DFT results

[DFT (LDA)] cation-deficient wurtzite Al₀.₇₅Sc₀.₂₅N with 2.08% of cation sites vacant to compensate Hf on 6.25% of cation sites, (0001)-oriented film at 0% biaxial strain, single Al₃₂Sc₁₂Hf₃N₄₈ special quasirandom structure, lowest unconstrained polarization-switching path found for 48 formula units (remark: not checked against measurements): transition-state energy for polarization switching, relative to the initial polar state = 53.4 meV per formula unit
[DFT (r2SCAN)] Al,V-codoped polar orthorhombic ZrO₂ (Pca2₁) with 3.12% Al and 3.12% V on the cation sites, no applied stress, one quasirandom Zr₃₀AlVO₆₄ supercell, single-domain homogeneous reversal, Pbcm-mediated, O crossing from one side of the cation planes to the other (remark: not checked against measurements): transition-state energy for polarization switching, relative to the initial polar state = 141.5 meV per formula unit, relative energy of the reversed state (initial state = 0, dopants not redistributed) = -3.1 meV per formula unit, switched charge density along c divided by two (P_s) = 77.0 μC/cm²
[DFT (PBEsol)] wurtzite ZnS with Mg on 25% of the cation sites, stress-free, one quasi-random Zn36Mg12S48 cell, lowest unconstrained path found for polarization reversal in 48 formula units (remark: not checked against measurements): transition-state energy for polarization switching, relative to the initial polar state = 69.7 meV per formula unit
[DFT (LDA)] wurtzite-type Al₀.₇₅Sc₀.₂₅N with magnesium substituted on 8.33% and silicon on 8.33% of the cation sites, stress-free, one Al₂₈Sc₁₂Si₄Mg₄N₄₈ SQS, homogeneous ferroelectric reversal along the path through the layered-hexagonal nonpolar reference (remark: not checked against measurements): transition-state energy for polarization switching, relative to the initial polar state = 88.3 meV per formula unit, relative energy of the reversed state (initial state = 0, dopants not redistributed) = 12.5 meV per formula unit, switched charge density along c divided by two (P_s) = 114.4 μC/cm²
[DFT (r2SCAN)] polar orthorhombic (Pca21) HfO2 with Y on 6.25% of the cation sites and Ta on 6.25% of the cation sites, (001) film at 0% biaxial strain, one quasi-random Hf28Y2Ta2O64 cell, lowest unconstrained path found for polarization reversal in 32 formula units (remark: not checked against measurements): transition-state energy for polarization switching, relative to the initial polar state = 39.0 meV per formula unit
[DFT (r2SCAN)] wurtzite-type AlN with calcium substituted on 8.33% and hafnium on 8.33% of the cation sites, -1% biaxially strained (0001) film, disorder represented by a single Al₄₀Ca₄Hf₄N₄₈ SQS, concerted polarization flip through the flat-layered hexagonal structure (remark: not checked against measurements): transition-state energy for polarization switching, relative to the initial polar state = 440.1 meV per formula unit, relative energy of the reversed state (initial state = 0, dopants not redistributed) = 17.3 meV per formula unit, switched charge density along c divided by two (P_s) = 127.8 μC/cm²
[DFT (PBEsol)] La,Ta-codoped polar orthorhombic ZrO₂ (Pca2₁) with 6.25% La and 6.25% Ta on the cation sites, (001)-oriented film at +2% biaxial strain, single Zr₂₈La₂Ta₂O₆₄ special quasirandom structure, lowest unconstrained polarization-switching path found for 32 formula units (remark: not checked against measurements; the path passes a structure below both polar states; its saddle is one of uniform reversal): transition-state energy for polarization switching, relative to the initial polar state = 7.8 meV per formula unit
[HSE06 on r2SCAN+rVV10 geometries] polar orthorhombic (Pca21) HfO2 with Al on 3.12% of the cation sites and H on 1.56% of the anion sites, stress-free, one quasi-random Hf31AlO63H cell, uniform polarization reversal with the polar and spacer layers swapping roles (remark: not checked against measurements; may be too low, as this method's own top may lie elsewhere; another path to the same state is lower): transition-state energy for polarization switching, relative to the initial polar state = 51.4 meV per formula unit
[DFT (LDA)] HfO₂:Sc (Pca2₁, 12.5% cation-site substitution, 3.12% of O sites vacant for charge balance), (001) film, 0% biaxial strain, Hf₂₈Sc₄O₆₂ SQS cell, homogeneous polarization switching via the tetragonal phase (remark: not checked against measurements; the tetragonal structure is distorted): transition-state energy for polarization switching, relative to the initial polar state = 54.1 meV per formula unit, relative energy of the reversed state (initial state = 0, dopants not redistributed) = 24.7 meV per formula unit, switched charge density along c divided by two (P_s) = 45.2 μC/cm²
[DFT (LDA)] wurtzite GaN with Zn on 8.33% of the cation sites and Si on 8.33% of the cation sites, (0001) film at -2% biaxial strain, one quasi-random Ga40Zn4Si4N48 cell, uniform polarization reversal through the layered hexagonal structure (remark: not checked against measurements): transition-state energy for polarization switching, relative to the initial polar state = 648.8 meV per formula unit, relative energy of the reversed state (initial state = 0, dopants not redistributed) = 0.8 meV per formula unit, switched charge density along c divided by two (P_s) = 146.9 μC/cm²
[r2SCAN+rVV10] wurtzite-type AlN with magnesium substituted on 16.7% and zirconium on 16.7% of the cation sites, (0001)-oriented film at +1% biaxial strain, single Al₃₂Mg₈Zr₈N₄₈ special quasirandom structure, lowest unconstrained polarization-switching path found for 48 formula units (remark: not checked against measurements): transition-state energy for polarization switching, relative to the initial polar state = 56.1 meV per formula unit
[HSE06 on r2SCAN+rVV10 geometries] polar orthorhombic (Pca21) ZrO₂ with N on 1.56% of the anion sites and F on 1.56% of the anion sites, lowest unconstrained ferroelectric switching pathway identified for 32 f.u., Zr₃₂O₆₂NF supercell, zero external stress (remark: not checked against measurements; its saddle is one of uniform reversal): transition-state energy for polarization switching, relative to the initial polar state = 41.0 meV per formula unit